First-principles data

- Ru2PtAl3 (Cmmm, no. 65): DFT (r2SCAN) volume per atom 13.5 A^3/atom
- La2Ir3GaGe4 (P-4m2, no. 115): DFT (r2SCAN) volume per atom 19.1 A^3/atom
- Hf2Pd3Au (P4mm): DFT (r2SCAN) volume per atom 17.2 A^3/atom
- CaNi4Ga4 (P42/nmc, no. 137): DFT (r2SCAN) volume per atom 14.6 A^3/atom
- TmH2Br (R-3m, no. 166): r²SCAN+rVV10 volume per atom 14.8 A^3/atom
- CaLa2CoO6 (P21/c): r²SCAN+U volume per atom 12.9 A^3/atom
- La2NiSi2 (C2/m, no. 12): DFT (r2SCAN) volume per atom 22.4 A^3/atom
- ScIr2Al2 (P4/mbm): DFT (r2SCAN) volume per atom 15.3 A^3/atom
- Cu2Au2Si (Fmm2): DFT (r2SCAN) volume per atom 15.4 A^3/atom
- ErNi2Ge2 (I4/mmm, no. 139): DFT (r2SCAN) volume per atom 15.6 A^3/atom
- Cs8Au4HCl3 (R-3m, no. 166): r²SCAN+rVV10 volume per atom 42.5 A^3/atom
- Cs2RbK2CuSb2 (R-3m, no. 166): r²SCAN+rVV10 volume per atom 38.2 A^3/atom